Task: estimate the r2SCAN result for an extra He atom in amorphous Ti37Al27C36 (in one cell, at the most stable site, with nearby atoms Al 1.98, C 2.38, Ti 3.09 Å away) (remark: a learned potential made the glass).
Answer: estimated helium partial volume v_He 5.7 Å3 and max. host atom displacement (Al moves most) 0.38 Å